PW6B95-D3(BJ)//ωB97X-D3(BJ) predicts that the gas-phase ligand exchange CrO<sub>2</sub>Cl<sub>2</sub> + (CH<sub>3</sub>)<sub>3</sub>CNH<sub>2</sub> → CrO<sub>2</sub>((CH<sub>3</sub>)<sub>3</sub>CNH)Cl + HCl (remark: the same calculation in ωB97M-V missed its lab check on transition metals' reaction enthalpies) has a ΔH<sub>r</sub>(T = 298 K) of -11.4 kJ/mol.
PBE0-D3(BJ)//ωB97X-D3(BJ) gives the gas-phase protolysis Ni(tmeda)Cl2 + H2O2 → Ni(tmeda)(OOH)Cl + HCl (tmeda: tetramethylethylenediamine) (remark: the same calculation in ωB97M-V missed its lab check on transition metals' reaction enthalpies) a ΔH<sub>r</sub>(T = 298 K) of 79.4 kJ/mol.
PBE0-D3(BJ)//ωB97X-D3(BJ) gives the homogeneous gas reaction SiCl(CH<sub>3</sub>)<sub>3</sub> + GeH<sub>2</sub> → CH<sub>3</sub>GeH<sub>2</sub>SiCl(CH<sub>3</sub>)CH<sub>3</sub> (bond insertion) a ΔH<sub>r</sub>(T = 298 K) of -162.4 kJ/mol.
PW6B95-D3(BJ)//ωB97X-D3(BJ) predicts that the vapor-phase oxidative addition (OA) step RhCl3 + GeH4 → RhH(GeH3)Cl3 (remark: the same calculation in ωB97M-V missed its lab check on transition metals' reaction enthalpies; a ground state's spin is unsure; a species has a lower, rearranged form) has a ΔH<sub>r</sub>(T = 298 K) of -83.9 kJ/mol.
CCSD(T)//ωB97X-D3(BJ) gives MoF<sub>5</sub> + SiHCl<sub>3</sub> → Mo(SiCl<sub>3</sub>)F<sub>4</sub> + HF (silylation, gas phase) (remark: not checked against measurements) a ΔH<sub>r</sub>(T = 298 K) of 69.7 kJ/mol.
PW6B95-D3(BJ)//ωB97X-D3(BJ) predicts that the exchange reaction WH<sub>2</sub>Cl<sub>4</sub>(g) + BH<sub>3</sub>(g) → WH<sub>3</sub>Cl<sub>3</sub>(g) + BH<sub>2</sub>Cl(g) (remark: not checked against measurements) has a ΔH<sub>r</sub>(T = 298 K) of -54.8 kJ/mol.
ωB97M-V//ωB97X-D3(BJ) predicts that Ta(NH<sub>2</sub>)<sub>2</sub>Br<sub>3</sub> + NH<sub>3</sub> → Ta(NH<sub>2</sub>)<sub>3</sub>Br<sub>2</sub> + HBr (gas-phase protonolysis) (remark: this method missed its lab check on transition metals' reaction enthalpies) has a ΔH<sub>r</sub>(T = 298 K) of 46.5 kJ/mol, a Gibbs free energy of reaction at 100 °C and 1 bar of 47.3 kJ/mol, a Gibbs free energy of reaction at 200 °C and 1 bar of 46.9 kJ/mol, a Gibbs free energy of reaction at 300 °C and 1 bar of 46.2 kJ/mol and a Gibbs free energy of reaction at 400 °C and 1 bar of 45.3 kJ/mol.
CCSD(T)//ωB97X-D3(BJ) gives Mo(NH<sub>2</sub>)Cl<sub>3</sub> + NH<sub>3</sub> → Mo(NH<sub>2</sub>)<sub>2</sub>Cl<sub>2</sub> + HCl (gas-phase protonolysis) (remark: the same calculation in ωB97M-V missed its lab check on transition metals' reaction enthalpies) a ΔH<sub>r</sub>(T = 298 K) of 52.1 kJ/mol.
PW6B95-D3(BJ)//ωB97X-D3(BJ) predicts that the gas-phase protolysis SiH(N(CH3)2)3 + N2H4 → SiH(N(CH3)2)2(NHNH2) + HN(CH3)2 has a ΔH<sub>r</sub>(T = 298 K) of -0.1 kJ/mol.
CCSD(T)//PBE0-D3(BJ) predicts that the gas-phase reaction IrCl3 → IrCl2 + Cl (remark: not checked against measurements; the program warned about an electronic state; spin-orbit coupling is treated only roughly) has a ΔH<sub>r</sub>(T = 298 K) of 230.5 kJ/mol.
PBE0-D3(BJ)//ωB97X-D3(BJ) gives Ti(CH<sub>3</sub>O)<sub>2</sub>Br<sub>2</sub> + CH<sub>3</sub>OH → Ti(CH<sub>3</sub>O)<sub>3</sub>Br + HBr (gas-phase protonolysis) (remark: the same calculation in ωB97M-V missed its lab check on transition metals' reaction enthalpies) a ΔH<sub>r</sub>(T = 298 K) of 18.6 kJ/mol.
ωB97M-V//ωB97X-D3(BJ) predicts that the protolytic cleavage of a ligand from Ti(CH3)Cl3 by (CH3)2NNH2 yielding Ti(CH3N(CH3)NH)(CH3)Cl2 and HCl in the gas phase (remark: this method missed its lab check on transition metals' reaction enthalpies) has a ΔH<sub>r</sub>(T = 298 K) of 12.3 kJ/mol, a Gibbs free energy of reaction at 100 °C and 1 bar of 23.0 kJ/mol, a Gibbs free energy of reaction at 200 °C and 1 bar of 26.0 kJ/mol, a Gibbs free energy of reaction at 300 °C and 1 bar of 28.9 kJ/mol and a Gibbs free energy of reaction at 400 °C and 1 bar of 31.6 kJ/mol.
ωB97M-V//ωB97X-D3(BJ) gives the gas-phase protolysis Rh(EtCp)(cod) + HCOOH → Rh(HCOO)(cod) + EtCpH (EtCpH: 1-ethylcyclopentadiene, cod: 1,5-cyclooctadiene) (remark: this method missed its lab check on transition metals' reaction enthalpies) a ΔH<sub>r</sub>(T = 298 K) of 71.5 kJ/mol, a Gibbs free energy of reaction at 100 °C and 1 bar of 63.5 kJ/mol, a Gibbs free energy of reaction at 200 °C and 1 bar of 61.1 kJ/mol, a Gibbs free energy of reaction at 300 °C and 1 bar of 58.8 kJ/mol and a Gibbs free energy of reaction at 400 °C and 1 bar of 56.6 kJ/mol.
PBE0-D3(BJ)//ωB97X-D3(BJ) predicts that the gas-phase oxidative addition of H<sub>2</sub>O to CoCl<sub>2</sub> to form CoH(OH)Cl<sub>2</sub> (remark: the same calculation in ωB97M-V missed its lab check on transition metals' reaction enthalpies; a species has a lower, rearranged form) has a ΔH<sub>r</sub>(T = 298 K) of 238.4 kJ/mol.
CCSD(T)//ωB97X-D3(BJ) gives the gas-phase silylation W(CH3)6 + SiH4 → W(SiH3)(CH3)5 + CH4 (remark: not checked against measurements) a ΔH<sub>r</sub>(T = 298 K) of -55.2 kJ/mol.
CCSD(T)//ωB97X-D3(BJ) gives the exchange reaction PtH(CH<sub>3</sub>)(CO)<sub>2</sub>(g) + BH<sub>3</sub>(g) → PtH<sub>2</sub>(CO)<sub>2</sub>(g) + BH<sub>2</sub>CH<sub>3</sub>(g) (remark: not checked against measurements) a ΔH<sub>r</sub>(T = 298 K) of -56.3 kJ/mol.
r2SCAN-D4//ωB97X-D3(BJ) predicts that the ligand redistribution RuCl4(g) + SiH(CH3)3(g) → RuHCl3(g) + SiCl(CH3)3(g) (remark: not checked against measurements; a ground state's spin is unsure) has a ΔH<sub>r</sub>(T = 298 K) of -86.0 kJ/mol.
r2SCAN-D4//ωB97X-D3(BJ) gives the vapor-phase protolysis MoO2I2 + (CH3)2NNH2 -> MoO2(CH3N(CH3)NH)I + HI (remark: the same calculation in ωB97M-V missed its lab check on transition metals' reaction enthalpies) a ΔH<sub>r</sub>(T = 298 K) of -1.5 kJ/mol.
PBE0-D3(BJ)//ωB97X-D3(BJ) gives the gas-phase ligand exchange Sb(N(CH3)2)3 + Al(CH3)3 → Sb(N(CH3)2)2(CH3) + Al(N(CH3)2)(CH3)2 (remark: not checked against measurements) a ΔH<sub>r</sub>(T = 298 K) of -62.7 kJ/mol.
ωB97M-V//ωB97X-D3(BJ) predicts that the exchange reaction TiH<sub>3</sub>Br(g) + BH<sub>3</sub>(g) → TiH<sub>4</sub>(g) + BH<sub>2</sub>Br(g) (remark: not checked against measurements) has a ΔH<sub>r</sub>(T = 298 K) of 117.6 kJ/mol, a Gibbs free energy of reaction at 100 °C and 1 bar of 118.3 kJ/mol, a Gibbs free energy of reaction at 200 °C and 1 bar of 118.5 kJ/mol, a Gibbs free energy of reaction at 300 °C and 1 bar of 118.8 kJ/mol and a Gibbs free energy of reaction at 400 °C and 1 bar of 119.0 kJ/mol.
ωB97M-V//ωB97X-D3(BJ) gives TaH<sub>2</sub>(CH<sub>3</sub>O)<sub>3</sub> + H<sub>2</sub> → TaH<sub>3</sub>(CH<sub>3</sub>O)<sub>2</sub> + CH<sub>3</sub>OH (gas-phase protonolysis) (remark: this method missed its lab check on transition metals' reaction enthalpies) a ΔH<sub>r</sub>(T = 298 K) of 130.9 kJ/mol, a Gibbs free energy of reaction at 100 °C and 1 bar of 112.8 kJ/mol, a Gibbs free energy of reaction at 200 °C and 1 bar of 108.1 kJ/mol, a Gibbs free energy of reaction at 300 °C and 1 bar of 103.7 kJ/mol and a Gibbs free energy of reaction at 400 °C and 1 bar of 99.6 kJ/mol.
PBE0-D3(BJ)//ωB97X-D3(BJ) predicts that the gas-phase protolysis TiI4 + CH3SH → Ti(CH3S)I3 + HI (remark: the same calculation in ωB97M-V missed its lab check on transition metals' reaction enthalpies) has a ΔH<sub>r</sub>(T = 298 K) of 34.8 kJ/mol.
CCSD(T)//ωB97X-D3(BJ) predicts that Hf(NH<sub>2</sub>)Cl<sub>3</sub> + NH<sub>3</sub> → Hf(NH<sub>2</sub>)<sub>2</sub>Cl<sub>2</sub> + HCl (gas-phase protonolysis) (remark: the same calculation in ωB97M-V missed its lab check on transition metals' reaction enthalpies) has a ΔH<sub>r</sub>(T = 298 K) of 81.7 kJ/mol.
r2SCAN-D4//ωB97X-D3(BJ) gives the exchange reaction SiH<sub>2</sub>(CH<sub>3</sub>)<sub>2</sub>(g) + BH<sub>3</sub>(g) → SiH<sub>3</sub>CH<sub>3</sub>(g) + BH<sub>2</sub>CH<sub>3</sub>(g) (remark: not checked against measurements) a ΔH<sub>r</sub>(T = 298 K) of -15.6 kJ/mol.
PBE0-D3(BJ)//ωB97X-D3(BJ) predicts that the addition reaction Ta((CH<sub>3</sub>)<sub>3</sub>CN)(N(CH<sub>3</sub>)<sub>2</sub>)3 + BCl<sub>3</sub> → Ta(BCl<sub>2</sub>NC(CH<sub>3</sub>)<sub>3</sub>)(N(CH<sub>3</sub>)<sub>2</sub>)3Cl in the gas phase (remark: not checked against measurements; a species has a lower, rearranged form) has a ΔH<sub>r</sub>(T = 298 K) of -170.3 kJ/mol.
CCSD(T)//ωB97X-D3(BJ) gives MoOCl<sub>3</sub> + Si<sub>2</sub>Cl<sub>6</sub> → MoO(SiCl<sub>3</sub>)Cl<sub>2</sub> + SiCl<sub>4</sub> (silylation, gas phase) (remark: not checked against measurements) a ΔH<sub>r</sub>(T = 298 K) of -36.3 kJ/mol.
CCSD(T)//ωB97X-D3(BJ) predicts that the ligand redistribution InF3(g) + BCl3(g) → InClF2(g) + BCl2F(g) (remark: not checked against measurements) has a ΔH<sub>r</sub>(T = 298 K) of -121.7 kJ/mol.
ωB97M-V//ωB97X-D3(BJ) predicts that the abstraction reaction CH<sub>3</sub> + Ta(N(CH<sub>3</sub>)<sub>2</sub>)5 → Ta(CH<sub>3</sub>NCH<sub>2</sub>)(N(CH<sub>3</sub>)<sub>2</sub>)4 + CH<sub>4</sub> (gas phase) (remark: this method missed its lab check on transition metals' reaction enthalpies) has a ΔH<sub>r</sub>(T = 298 K) of -73.9 kJ/mol, a Gibbs free energy of reaction at 100 °C and 1 bar of -76.2 kJ/mol, a Gibbs free energy of reaction at 200 °C and 1 bar of -76.8 kJ/mol, a Gibbs free energy of reaction at 300 °C and 1 bar of -77.3 kJ/mol and a Gibbs free energy of reaction at 400 °C and 1 bar of -77.7 kJ/mol.
ωB97M-V//ωB97X-D3(BJ) predicts that Mo(OH)Cl<sub>4</sub> + H<sub>2</sub>O → Mo(OH)<sub>2</sub>Cl<sub>3</sub> + HCl (gas-phase protonolysis) (remark: this method missed its lab check on transition metals' reaction enthalpies) has a ΔH<sub>r</sub>(T = 298 K) of -10.6 kJ/mol, a Gibbs free energy of reaction at 100 °C and 1 bar of -7.4 kJ/mol, a Gibbs free energy of reaction at 200 °C and 1 bar of -6.9 kJ/mol, a Gibbs free energy of reaction at 300 °C and 1 bar of -6.5 kJ/mol and a Gibbs free energy of reaction at 400 °C and 1 bar of -6.2 kJ/mol.
r2SCAN-D4//ωB97X-D3(BJ) gives the protolysis of Ti(CH<sub>3</sub>CH(CH<sub>3</sub>)O)4 by CH<sub>3</sub>OH in the gas phase, giving Ti(CH<sub>3</sub>CH(CH<sub>3</sub>)O)3(CH<sub>3</sub>O) and CH<sub>3</sub>CH(CH<sub>3</sub>)OH (remark: the same calculation in ωB97M-V missed its lab check on transition metals' reaction enthalpies) a ΔH<sub>r</sub>(T = 298 K) of 2.8 kJ/mol.
PBE0-D3(BJ)//ωB97X-D3(BJ) predicts that the gas-phase protolysis RuCl4 + HN(CH3)2 → Ru(N(CH3)2)Cl3 + HCl (remark: the same calculation in ωB97M-V missed its lab check on transition metals' reaction enthalpies; a ground state's spin is unsure) has a ΔH<sub>r</sub>(T = 298 K) of -42.4 kJ/mol.
PBE0-D3(BJ)//ωB97X-D3(BJ) predicts that the exchange reaction WHCl<sub>4</sub>(g) + AlH<sub>3</sub>(g) → WH<sub>2</sub>Cl<sub>3</sub>(g) + AlH<sub>2</sub>Cl(g) (remark: not checked against measurements; a structure keeps a stray imaginary mode; strong spin-orbit coupling is left out) has a ΔH<sub>r</sub>(T = 298 K) of -84.6 kJ/mol.